{"compound": "YB6", "space_group": "No. 221", "method": "DFT (PBE)", "mass per unit volume [g/cm3]": 3.71, "decomposition energy ΔE_d (compound minus competing phases) [meV/atom]": 33, "cohesive energy [eV per atom]": 6.36, "electronic density of states at the Fermi level N(E_F) [per eV per atom]": 0.12, "experiment": "density 3.72 g/cm³ (288 K)"}